Simulation summary

| Formula | Symmetry | System | Method | Remark | Result | experimental value |
|---|---|---|---|---|---|---|
| Sr4Al5Cd | Amm2 | - | r2SCAN meta-GGA | - | bulk modulus B 33 GPa | - |
| YBr3 | Pmmn, no. 59 | - | HSE06+BSE | - | ground-state direct-exciton binding energy 1.328 eV; lowest dipole-allowed exciton energy 3.148 eV; BSE refractive index at 589 nm 2.009 | - |
| CSe2 | P42/mnm, no. 136 | - | optB88-vdW | - | softest optical mode frequency at q = 0 (negative if unstable) 31.45 cm-1 | - |
| BaNiO3-type BaTiSe3 | - | +1% uniaxial strain along [0001] | vdW-DF-cx | doubtful | density of states within about 0.2 eV of the Fermi energy 0.341 states/eV per atom | - |
| C2H9N11O8 | C2/c, no. 15 | - | r²SCAN+rVV10 | doubtful | effective mass of electrons 5.57 m₀ | - |
| BaBiF6 | R-3m | at 4 GPa | r2SCAN meta-GGA | - | (V − V_0)/V_0 -5.904 % | - |
| Ag2SbGaTe4 | Aem2, no. 39 | - | HSE06 hybrid DFT | - | calculated VBM–CBM gap 0.85 eV | - |
| CuAg3Hg2Si2S8 | P1, no. 1 | at 1.5 GPa | BEEF-vdW | - | effective mass of electrons 0.19 m₀ | - |
| RuAlO3 | R-3 | - | SevenNet-0 (machine-learned potential) | without LO-TO splitting | highest optical phonon frequency at Γ 626 cm-1 | - |
| α-UCdO4 | - | +4.5% biaxial strain in the (0001) plane, other dimensions held | r2SCAN meta-GGA | doubtful: the result may have an error that comes from the set-up or the analysis | effective mass of electrons 4.01 m₀ | - |
| ordered Cu2Zn0.5Cd0.5SiS2Se2 | P1, no. 1 | - | HSE06 hybrid DFT | - | calculated VBM–CBM gap 1.97 eV | - |
| CoCu3Al | I4mm, no. 107 | - | EAM (force field) | doubtful: the cell is unstable against strain in DFT | Hill shear modulus 24.92 GPa; Young's modulus (Voigt–Reuss–Hill average) 69.51 GPa; single-crystal elastic constant C11 113.8 GPa; single-crystal elastic constant C12 111.9 GPa; single-crystal elastic constant C13 105.0 GPa; single-crystal elastic constant C33 117.5 GPa | - |
| Pb5S2SeTe2 | I4mm | +3% biaxial strain in the (110) plane | DFT (PBEsol) | doubtful | hole eff. mass (directional harmonic avg.) 0.229 m₀ | - |
| AuSn | P4/mmm, no. 123 | - | DFT (PBEsol) | - | density of states within about 0.2 eV of the Fermi energy 0.431 states/eV per atom; ⟨v_F⟩ 11.90 10⁵ m/s; Hill shear modulus 5.99 GPa; Young's modulus (Voigt–Reuss–Hill average) 17.58 GPa; single-crystal elastic constant C11 96.26 GPa; single-crystal elastic constant C12 89.33 GPa | AuSn (δ, P63/mmc): Young's modulus = 71 GPa (bulk specimen, resonance) |
| TcAuF6 | R-3 | - | WC | doubtful: the average over energy may be far from the value at the Fermi level itself, and can even change the other way | density of states within about 0.2 eV of the Fermi energy 1.452 states/eV per atom | - |
| B2Al4Sb3As3 | P3m1, no. 156 | - | HSE06 hybrid DFT | - | calculated direct gap E_g,dir 0.669 eV | - |